BEEF-vdW run on TiSnTe4 (space group I-4), Sb substituting for Sn, 1 in 5 (remark: doubtful: it includes the strain energy of another functional's geometry) finished: substitution energy = 0.57 eV